Simulation summary

formula, system, method, remark, result
wurtzite GaN with Zn on 12.5% of the cation sites and Ge on 12.5% of the cation sites, "stress-free, one quasi-random Ga36Zn6Ge6N48 cell, lowest unconstrained path found for polarization reversal in 48 formula units", r²SCAN+rVV10, -, transition-state cell volume normalised by the number of cation sites 23.26 Å3; ratio of lattice constants c/a at the transition state 1.646; calculated E_gap (at the transition state) 1.32 eV
wurtzite Zn0.67Mg0.33O with uncompensated vacancies on 4.17% of the O sites, "stress-free, one quasi-random Zn32Mg16O46 cell, lowest unconstrained path found for polarization reversal in 48 formula units", r²SCAN+rVV10, the saddle is unconfirmed, transition-state cell volume normalised by the number of cation sites 21.94 Å3; ratio of lattice constants c/a at the transition state 1.272; calculated E_gap (at the transition state) 1.66 eV
Sr-Hf co-doped wurtzite AlN with 8.33% Sr and 8.33% Hf on the cation sites, "zero pressure, single Al₄₀Sr₄Hf₄N₄₈ SQS realization, uniform (no nucleation or domain walls) switching through the layered hexagonal structure", r²SCAN+rVV10, -, transition-state cell volume normalised by the number of cation sites 21.79 Å3; ratio of lattice constants c/a at the transition state 1.276; calculated E_gap (at the transition state) 2.60 eV
antipolar orthorhombic Pbca HfO₂ with cation fractions of 12.5% scandium and 6.25% tungsten, "zero stress, one Hf₂₆Sc₄W₂O₆₄ special quasirandom structure (SQS)", r²SCAN+rVV10, -, volume per cation site 32.62 Å3
wurtzite AlN with Be on 4.17% of the cation sites and Zr on 4.17% of the cation sites, "stress-free, one quasi-random Al44Be2Zr2N48 cell, uniform polarization reversal through the layered hexagonal structure", r²SCAN+rVV10, -, transition-state cell volume normalised by the number of cation sites 19.77 Å3; ratio of lattice constants c/a at the transition state 1.290; calculated E_gap (at the transition state) 3.09 eV
polar orthorhombic (Pca21) Hf0.5Zr0.5O2 with Al on 6.25% of the cation sites and Cl on 3.12% of the anion sites, "stress-free, one quasi-random Hf15Zr15Al2O62Cl2 cell", r²SCAN+rVV10, -, "volume per cation site 33.98 Å3; average anion off-centring along the polar direction, relative to the fluorite sites 0.238 Å"
Zn-Hf co-doped wurtzite AlN with 8.33% Zn and 8.33% Hf on the cation sites, "(0001) film, εxx = εyy = +2%, single SQS cell (Al₄₀Zn₄Hf₄N₄₈), lowest unconstrained switching pathway found, 48 f.u. switched", r²SCAN+rVV10, -, transition-state cell volume normalised by the number of cation sites 22.25 Å3; ratio of lattice constants c/a at the transition state 1.533; calculated E_gap (at the transition state) 2.83 eV
ZB GaN containing 12.5% lithium and 25% zirconium (cation basis), "zero stress, one Ga₃₀Zr₁₂Li₆N₄₈ special quasirandom structure (SQS)", r²SCAN+rVV10, -, volume per cation site 24.78 Å3
polar orthorhombic (Pca21) HfO2 with Be on 3.12% of the cation sites and compensating vacancies on 1.56% of the O sites, "clamped to the polar phase's (001) plane at -2% biaxial strain, in its own lowest orientation, one quasi-random Hf31BeO63 cell", r²SCAN+rVV10, -, "volume per cation site 33.16 Å3; σin-plane, mean (+ tensile, − compressive) 0.0 GPa"
Mg-Ti co-doped wurtzite AlN with 8.33% Mg and 8.33% Ti on the cation sites, "(0001) film, εxx = εyy = +2%, single SQS cell (Al₄₀Mg₄Ti₄N₄₈), lowest unconstrained switching pathway found, 48 f.u. switched", r²SCAN+rVV10, -, transition-state cell volume normalised by the number of cation sites 22.02 Å3; ratio of lattice constants c/a at the transition state 1.537; calculated E_gap (at the transition state) 1.94 eV
polar orthorhombic (Pca21) HfO2 with La on 12.5% of the cation sites and compensating vacancies on 3.12% of the O sites, "(001) film at 0% biaxial strain, one quasi-random Hf28La4O62 cell, uniform polarization reversal with oxygen crossing the cation planes, through Pbcm", r²SCAN+rVV10, includes an atom's hop to another site, transition-state cell volume normalised by the number of cation sites 34.30 Å3; calculated E_gap (at the transition state) 3.52 eV
antipolar orthorhombic Pbca Hf₀.₅Zr₀.₅O₂ with cation fractions of 6.25% lanthanum and 6.25% tantalum, "in-plane lattice fixed to the polar phase's (001) plane at 0% biaxial strain, most stable orientation of this phase, one Hf₁₄Zr₁₄La₂Ta₂O₆₄ special quasirandom structure", r²SCAN+rVV10, -, "volume per cation site 33.81 Å3; σin-plane, mean (+ tensile, − compressive) -0.2 GPa"
rock salt Al0.67Sc0.33N with Ti on 8.33% of the cation sites and C on 8.33% of the anion sites, "stress-free, one quasi-random Al28Sc16Ti4C4N44 cell", r²SCAN+rVV10, -, volume per cation site 19.10 Å3
tetragonal (P42/nmc) HfO2 with Se on 1.56% of the anion sites, "stress-free, Hf32O63Se cell", r²SCAN+rVV10, "the tetragonal cell is distorted, and is tetragonal only on average", volume per cation site 34.13 Å3
"Ca- and Nb-codoped o-HfO₂ (Pca2₁), Ca at 3.12% and Nb at 6.25% of the cation sublattice", "σ = 0, one Hf₂₉Nb₂CaO₆₄ SQS supercell, coherent polarization reversal with polar/spacer layer exchange", r²SCAN+rVV10, another path to the same state is lower, transition-state cell volume normalised by the number of cation sites 35.28 Å3; calculated E_gap (at the transition state) 3.95 eV
polar Pca2₁ HfO₂ containing In on 6.25% of cation sites together with compensating O-site vacancies on 1.56% of O sites, "(111) thin film, in-plane biaxial strain +2%, one Hf₃₀In₂O₆₃ quasirandom supercell, homogeneous ferroelectric switching along the polar/spacer layer-exchange path", r²SCAN+rVV10, another path to the same state is lower, transition-state cell volume normalised by the number of cation sites 35.49 Å3; calculated E_gap (at the transition state) 3.92 eV
P21/c monoclinic phase of ZrO₂ with Y dopants at 12.5% of cation sites and charge-neutralizing O vacancies at 3.12% of sites, "in-plane lattice fixed to the polar phase's (001) plane at 0% biaxial strain, most stable orientation of this phase, one Zr₂₈Y₄O₆₂ special quasirandom structure", r²SCAN+rVV10, -, "volume per cation site 35.48 Å3; σin-plane, mean (+ tensile, − compressive) -0.8 GPa"
"Li-Ga co-doped h-BN-like ZnO (16.7% Li, 16.7% Ga of cation sites), constrained to be planar", "zero stress, one Zn₃₂Li₈Ga₈O₄₈ special quasirandom structure (SQS)", r²SCAN+rVV10, -, volume per cation site 21.82 Å3; lattice parameter ratio c/a 1.279
Ca-Hf co-doped wurtzite AlN with 8.33% Ca and 8.33% Hf on the cation sites, "(0001) film, εxx = εyy = -3%, single SQS cell (Al₄₀Ca₄Hf₄N₄₈), lowest unconstrained switching pathway found, 48 f.u. switched", r²SCAN+rVV10, -, transition-state cell volume normalised by the number of cation sites 21.94 Å3; ratio of lattice constants c/a at the transition state 1.690; calculated E_gap (at the transition state) 2.50 eV
polar Pca2₁ phase of Hf₀.₅Zr₀.₅O₂ with 12.5 cat.% Ce, "(001) thin film, in-plane biaxial strain +2%, one Hf₁₄Zr₁₄Ce₄O₆₄ quasirandom supercell, homogeneous ferroelectric switching along the polar/spacer layer-exchange path", r²SCAN+rVV10, -, transition-state cell volume normalised by the number of cation sites 35.67 Å3; calculated E_gap (at the transition state) 2.30 eV
"Mg-Ti co-doped h-BN-like GaN (16.7% Mg, 16.7% Ti of cation sites), constrained to be planar", "epitaxial constraint: wurtzite-phase (0001), biaxial strain +2%, single quasirandom configuration, Ga₃₂Mg₈Ti₈N₄₈", r²SCAN+rVV10, -, "volume per cation site 21.87 Å3; lattice parameter ratio c/a 1.414; σin-plane, mean (+ tensile, − compressive) -11.1 GPa"
antipolar orthorhombic Pbca ZrO₂ with a lanthanum cation fraction of 12.5% and a compensating oxygen-vacancy concentration of 3.12% of O sites, "in-plane lattice fixed to the polar phase's (001) plane at -2% biaxial strain, most stable orientation of this phase, one Zr₂₈La₄O₆₂ special quasirandom structure", r²SCAN+rVV10, -, "volume per cation site 34.69 Å3; σin-plane, mean (+ tensile, − compressive) -3.5 GPa"
"Sc- and V-codoped o-HfO₂ (Pca2₁), Sc at 6.25% and V at 6.25% of the cation sublattice", "cell relaxed to zero stress, single Hf₂₈Sc₂V₂O₆₄ SQS, all units switched together via the tetragonal structure", r²SCAN+rVV10, the tetragonal structure is distorted, transition-state cell volume normalised by the number of cation sites 33.24 Å3; calculated E_gap (at the transition state) 2.40 eV
rs-Al₀.₆₇Sc₀.₃₃N doped with 2.08 cation% Hf and 2.08 anion% C, "zero stress, one Al₃₁Sc₁₆HfCN₄₇ special quasirandom structure (SQS)", r²SCAN+rVV10, -, volume per cation site 18.93 Å3